Q: What does r2SCAN meta-GGA give for Zr$_{3}$RhNi$_{2}$ in P4/mmm, No. 123?
A: The enthalpy of formation is -0.48 eV atom⁻¹.

Task: estimate the DFT (PBEsol) result for CaMg$_{2}$CdO$_{4}$ in Cmmm, No. 65.
Answer: enthalpy of formation -2.31 eV atom⁻¹

Q: What does DFT-LDA give for Cu$_{2}$MgO$_{4}$ in I4$_{1}$/amd, No. 141 (remark: doubtful: it includes the strain energy of another functional's geometry)?
A: The enthalpy of formation is -1.21 eV atom⁻¹.

Q: What does SevenNet-0 (machine-learned potential) give for Cu$_{5}$Ge in Cmmm, No. 65?
A: The enthalpy of formation is -0.01 eV atom⁻¹.

Task: estimate the DFT (PBEsol) result for Pb2Zn3S3Se2 in R3m.
Answer: enthalpy of formation -0.52 eV atom⁻¹

Q: What does SCAN give for As$_{3}$AlN$_{3}$Sb in Cm, No. 8 (remark: doubtful: it includes the strain energy of another functional's geometry)?
A: The enthalpy of formation is 0.20 eV atom⁻¹.

Task: estimate the DFT (PBEsol) result for K$_{4}$CdAs$_{2}$ in R$\bar{3}$m, No. 166.
Answer: enthalpy of formation -0.39 eV atom⁻¹

Q: What does HSE06 hybrid DFT give for W$_{2}$AlGaS$_{8}$ in Cm, No. 8?
A: The enthalpy of formation is -0.60 eV atom⁻¹.

Q: What does PET-OMat-S (machine-learned potential) give for Ta$_{3}$W$_{2}$ in R$\bar{3}$m, No. 166?
A: The enthalpy of formation is -0.09 eV atom⁻¹.

Task: estimate the r2SCAN meta-GGA result for ordered Hg$_{0.8}$Cd$_{0.2}$S in I$\bar{4}$m2, No. 119.
Answer: enthalpy of formation -0.35 eV atom⁻¹

Q: What does BLYP give for Sr$_{2}$AuP in Fm$\bar{3}$m, No. 225?
A: The enthalpy of formation is -1.10 eV atom⁻¹.

Task: estimate the mBEEF result for NaScAs$_{2}$O$_{7}$ in C2, No. 5.
Answer: enthalpy of formation -2.21 eV atom⁻¹

Task: estimate the DFT-LDA result for Cs2BaSn2Te4 in C2/m (remark: doubtful: it includes the strain energy of another functional's geometry).
Answer: enthalpy of formation -0.89 eV atom⁻¹

Q: What does PET-MAD-S 1.6 (machine-learned potential) give for V$_{2}$ReCuAs$_{2}$ in Imma, No. 74?
A: The enthalpy of formation is -0.18 eV atom⁻¹.

Task: estimate the DFT (PBEsol) result for MgScAg$_{4}$ in F$\bar{4}$3m, No. 216.
Answer: enthalpy of formation -0.15 eV atom⁻¹

Q: What does WC give for BaPdO$_{3}$ in P6$_{3}$/mmc, No. 194?
A: The enthalpy of formation is -1.71 eV atom⁻¹.

Q: What does r2SCAN+SOC give for RbK₃Na₂Sb₂ in P3m1?
A: The enthalpy of formation is -0.58 eV atom⁻¹.

Q: What does DFT-LDA give for InAl$_{2}$PAs$_{2}$ in Cm, No. 8 (remark: doubtful: it includes the strain energy of another functional's geometry)?
A: The enthalpy of formation is -0.40 eV atom⁻¹.

Q: What does DFT (PBEsol) give for P2SSe2 in Immm?
A: The enthalpy of formation is 0.02 eV atom⁻¹.

Task: estimate the r2SCAN meta-GGA result for Hf2ReS3Te3 in P3m1 (remark: doubtful: it includes the strain energy of another functional's geometry).
Answer: enthalpy of formation -0.89 eV atom⁻¹

Q: What does PBEsol+D3(BJ) give for In3GaTe2Se2 in Cm (remark: doubtful: it includes the strain energy of another functional's geometry)?
A: The enthalpy of formation is -0.29 eV atom⁻¹.

Task: estimate the HSE06 hybrid DFT result for Pd$_{5}$Ga in P$\bar{6}$2m, No. 189 (remark: doubtful: it includes the strain energy of another functional's geometry).
Answer: enthalpy of formation -0.43 eV atom⁻¹

Q: What does r2SCAN+rVV10 give for GaB$_{2}$As$_{2}$Sb in Imm2, No. 44 (remark: doubtful: it includes the strain energy of another functional's geometry)?
A: The enthalpy of formation is 0.09 eV atom⁻¹.

Q: What does r2SCAN+SOC give for RbNS3 in R3m (remark: doubtful: it includes the strain energy of another functional's geometry)?
A: The enthalpy of formation is -0.07 eV atom⁻¹.